Computed values

| crystal | space group | functional | volume per atom [A^3/atom] |
|---|---|---|---|
| Gd2Au2Cd | P4/mbm, tetragonal | PBE+U | 25 |